DFT results

| formula | case | functional | remark | result |
|---|---|---|---|---|
| one copper atom on an unsupported GaS monolayer with one sulfur vacancy on the upper side | at the top of the penetration barrier | r2SCAN+rVV10 | - | height above the sheet's mid-plane -1.29 Å; Bader charge of Cu 0.33 e; Hirshfeld moment of Cu 0.05 μB; net spin moment 1 μB; shortest Cu-Ga distance 2.32 Å; shortest Cu-S distance 2.33 Å |
| one Mo atom on free-standing monolayer 1H-WS2 with O in place of one S of the upper face | where it lands from above | r2SCAN+rVV10 | this method missed its lab check | height above the sheet's mid-plane 2.38 Å |
| one He atom on a free-standing trigonal prismatic (1H) MoS2 monolayer with one top-plane S atom removed | at the top of the permeation barrier | r2SCAN+rVV10 | - | height above the sheet's mid-plane -0.78 Å; lateral distance from the defect's centre 1.72 Å; Bader charge of He -0.10 e; shortest distance from the guest He to the sheet's Mo 1.77 Å; widening of the opening (mean in-plane move of the nearest atoms away from the guest) 0.13 Å; largest displacement of an atom of the sheet 0.31 Å |
| 1H-MoS2 monolayer, free-standing, with one top-side S point vacancy and one Pb atom | as adsorbed, bottom-side approach | r2SCAN+rVV10 | this method missed its lab check | height above the sheet's mid-plane -3.39 Å |
| 1H-TaS2 monolayer, free-standing, with one top-side S point vacancy and one Ag atom | adsorption from the upper side, relaxed | rev-vdW-DF2 | the same calculation in r2SCAN+rVV10 missed its lab check | height above the sheet's mid-plane 1.90 Å |
| one In atom on a free-standing 1H-MoS2 sheet with a MoS3 vacancy complex cut from the top side, three S neighbours of the missing Mo being absent | adsorption from the upper side, relaxed | r2SCAN+rVV10 | this method missed its lab check | height above the sheet's mid-plane 2.72 Å |
| 1H-MoTe2 monolayer, free-standing, with one top-side Te point vacancy and one K atom | at the top of the penetration barrier | r2SCAN+rVV10 | - | height above the sheet's mid-plane -1.71 Å; Bader charge of K 0.69 e; Hirshfeld moment of K 0.01 μB; net spin moment 1 μB; shortest K-Te distance 2.84 Å; shortest K-Mo distance 3.19 Å |
| Y single atom + V_Se(top) in free-standing 1T-HfSe2 monolayer | at the top of the penetration barrier | r2SCAN+rVV10 | - | height above the sheet's mid-plane -0.36 Å; Bader charge of Y 1.66 e; shortest Y-Se distance 2.65 Å; shortest Y-Hf distance 3.04 Å; deformation energy of the sheet 4.59 eV |
| Sb single atom + V_S(top) in free-standing 1T-SnS2 monolayer | adsorption from the upper side, relaxed | r2SCAN+rVV10 | this method missed its lab check | height above the sheet's mid-plane 2.03 Å |
| one Mg atom on a free-standing h-BN sheet, one layer thick, with a 21.8° grain boundary built from 5-7 dislocation cores with B-B bonds | as adsorbed, bottom-side approach | r2SCAN+rVV10 | this method missed its lab check | height above the sheet's mid-plane -3.44 Å |
| one Ga atom on a free-standing 1H-MoS2 sheet with a MoS3 vacancy complex cut from the top side, three S neighbours of the missing Mo being absent | at the top of the penetration barrier | r2SCAN+rVV10 | - | height above the sheet's mid-plane 1.99 Å; Bader charge of Ga 0.49 e; Hirshfeld moment of Ga 0.18 μB; net spin moment 1 μB; shortest Ga-Mo distance 2.90 Å; deformation energy of the sheet 0.07 eV |
| one Ni atom on free-standing monolayer 1H-MoS2 with two neighbouring S vacancies in the upper face | where it lands from above | r2SCAN+rVV10 | this method missed its lab check | height above the sheet's mid-plane 1.69 Å |
| free-standing monolayer 1T-PtSe2 with one Pt vacancy and one adsorbed Rh atom | as adsorbed, bottom-side approach | r2SCAN+rVV10 | this method missed its lab check | height above the sheet's mid-plane 0.16 Å |
| Cr single atom + V_Se(top) in free-standing 1T-PtSe2 monolayer | at the top of the penetration barrier | r2SCAN+rVV10 | - | height above the sheet's mid-plane -2.05 Å; Bader charge of Cr 0.95 e; Hirshfeld moment of Cr 3.96 μB; net spin moment 4 μB; shortest Cr-Se distance 2.36 Å; shortest Cr-Pt distance 2.78 Å |
| Bi (single atom) / free-standing 1L h-BN with one V_N | as adsorbed, bottom-side approach | r2SCAN+rVV10 | this method missed its lab check | height above the sheet's mid-plane -1.98 Å |
| one K atom on a free-standing 1H-MoSe2 sheet with an O impurity on one Se site of the upper surface | as adsorbed, bottom-side approach | r2SCAN+rVV10 | this method missed its lab check | height above the sheet's mid-plane -4.22 Å |
| 1H-WS2 monolayer, free-standing, with one top-side S point vacancy and one Sr atom | as adsorbed, bottom-side approach | r2SCAN+rVV10 | this method missed its lab check | height above the sheet's mid-plane -3.51 Å |
| 1H-MoSe2 monolayer, free-standing, with one top-side Se point vacancy and one Al atom | adsorption from the upper side, relaxed | r2SCAN+rVV10 | this method missed its lab check | height above the sheet's mid-plane 1.97 Å |
| one Ir atom on free-standing monolayer h-BN with a 21.8° tilt boundary of pentagons and heptagons, with N-N bonds | where it lands from below | r2SCAN+rVV10 | this method missed its lab check | height above the sheet's mid-plane -2.08 Å |
| Au single atom + V_S(top) in free-standing 1T-ZrS2 monolayer | adsorption from the upper side, relaxed | r2SCAN+rVV10 | this method missed its lab check | height above the sheet's mid-plane 1.61 Å |
| one Sc atom on free-standing monolayer h-BN with a single N vacancy | where it lands from below | r2SCAN+rVV10 | this method missed its lab check | height above the sheet's mid-plane -2.03 Å |
| one Ir atom on a free-standing 1H-WSe2 sheet with a WSe3 vacancy complex cut from the top side, three Se neighbours of the missing W being absent | at the top of the penetration barrier | r2SCAN+rVV10 | - | height above the sheet's mid-plane -0.27 Å; Bader charge of Ir -0.35 e; Hirshfeld moment of Ir 0.12 μB; net spin moment 1 μB; shortest Ir-Se distance 2.41 Å; shortest Ir-W distance 3.09 Å |
| one Ga atom on free-standing monolayer 1H-TaS2 with one S vacancy in the upper face | where it lands from below | rev-vdW-DF2 | the same calculation in r2SCAN+rVV10 missed its lab check | height above the sheet's mid-plane -3.40 Å |
| single Sb atom on freestanding 1H-MoS2 monolayer with two adjacent S vacancies in the top S layer | as adsorbed, bottom-side approach | r2SCAN+rVV10 | this method missed its lab check | height above the sheet's mid-plane -3.97 Å |